LDA on r2SCAN+rVV10 geometries gives a self-supporting (100)-cut sheet of tetragonal anatase (I41/amd) TiO<sub>2</sub> made up of 8 layers of cations (2×1 surface supercell (72 Å²), each surface carrying 3 additional O as peroxo species) (remark: not checked against measurements) an E<sub>surf</sub> (mean of both faces, relative to the crystal and free O2 at 0 K) of 1.05 J/m², an energy to add oxygen from O<sub>2</sub> to the adsorbate-free film as peroxide, per added atom (negative if downhill) of 0.216 eV and an absolute difference in E<sub>vac</sub> between the top and bottom surfaces of 0.00 eV.
r2SCAN on r2SCAN+rVV10 geometries predicts that a Pbcn HfO<sub>2</sub> (111) slab in vacuum (5 cation layers) (orientation given for a 4.9 × 5.7 × 5.2 Å bulk cell, each surface carrying 2 adsorbed H<sub>2</sub>O per 48 Å²) (remark: the same calculation in r2SCAN+rVV10 missed its lab check; it may have no barrier to the lower form; only metastable) has an E<sub>surf</sub> (mean of both faces, relative to the crystal and free H2O at 0 K) of 0.25 J/m².
LDA on r2SCAN+rVV10 geometries predicts that a free-standing (001) film of 6 cation layers cut from tetragonal (P42/nmc) Hf0.5Zr0.5O2 (indexed on a 3.6 × 3.6 × 5.2 Å cell, Hf and Zr in alternate planes, with 2 × (O replaced by 2 F) on each face per 26 Å² cell) (remark: not checked against measurements; it may have no barrier to the lower form; only metastable) has an E<sub>surf</sub> (mean of both faces, relative to the crystal and free HF and H2O at 0 K) of -1.03 J/m² and an E<sub>rel</sub> w.r.t. bulk monoclinic P21/c, HF(g) and H<sub>2</sub>O(g) at 0 K of -189.0 meV per cation.